Simulation summary

r2SCAN+rVV10 predicts that Ga16In15RhSb32 in C2, No. 5 has a crystal density of 5.70 g/cm³, a ΔE vs. competing phases of 51 meV atom⁻¹ and an energy of cohesion of 3.04 eV atom⁻¹. r2SCAN meta-GGA predicts that Sm3Fe2Ge7 in Cmmm has a crystal density of 7.74 g/cm³, a ΔE vs. competing phases of 51 meV atom⁻¹ and an electronic DOS g(EF) of 0.47 per eV per atom. r2SCAN meta-GGA predicts that Co16Ge8PbTi7 in Fm-3m, No. 225 has a bulk elastic modulus of 187 GPa. r2SCAN meta-GGA predicts that MgPd2Sn2 in Pmmn has a volume of 19.7 Å3/atom. r2SCAN meta-GGA predicts that LiBa2Sr in P4mm has a largest atom-resolved magnetic moment of 0.06 Bohr magnetons, a magnetization of 0.01 T and an absolute value of the spin polarization at EF of 10 %. r2SCAN+rVV10 predicts that AgCdInS3 in C222_1, No. 20 has a formation energy per atom of -0.63 eV atom⁻¹. HSE06 hybrid DFT predicts that NASICON NaO12P3Zr2 has a calculated energy band gap of 6.20 eV. HSE06 hybrid DFT predicts that AgO40S7Ti8 in P1, No. 1 has a calculated minimum direct band gap of 2.60 eV.